Calculated properties

SiH3SiH2* on Si-terminated IrSi(011) (b < a < c) at a preadsorbed Si coverage of 7.6 nm⁻², 1.57 nm² cell / RPBE//rev-vdW-DF2 (remark: the same calculation in rev-vdW-DF2 missed its lab check on clean surfaces; an adsorbate has partly split) / change in adsorption energy from the clean surface (positive if weaker) 0.97 eV